Computed values

orthorhombic K2O (potassium oxide) (No. 62) by PBEsol => shear modulus (VRH average) 12.79 GPa, polycrystalline Young's modulus (Hill) 32.98 GPa, Poisson's ratio from the Hill-averaged bulk and shear moduli 0.289, polycrystalline longitudinal sound velocity 4.045 km/s, speed of sound (shear waves, polycrystal) 2.203 km/s